Computed values

ordered AlAs0.5Sb0.5 (F-43m, No. 216) / MACE-MPA-0 (machine-learned potential) / compression modulus 61 GPa
Ti (Fm-3m, No. 225) / SevenNet-l3i5 (machine-learned potential) / compression modulus 111 GPa; vs experiment: Ti (phase not stated): bulk modulus 109.5 GPa (80 K)
As3BGaIn (P3m1, No. 156) / PET-OMAD-S (machine-learned potential) / compression modulus 71 GPa
AlBa2NbO6 (Fm-3m, No. 225) / DFT-PBE / compression modulus 159 GPa
AuNaSe (P4/nmm, No. 129) / DFT-PBEsol / compression modulus 43 GPa
Cs2GaI6Li (P4/mmm, No. 123) / PET-MAD-S 1.6 (machine-learned potential) / compression modulus 14 GPa
rutile O2Sn (P42/mnm, No. 136) / rigid-ion Morse (force field) / compression modulus 214 GPa; vs experiment: bulk modulus 212.3 GPa (adiabatic)
Mg2HgZnS4 (Cm) / DFT-PBEsol / compression modulus 62 GPa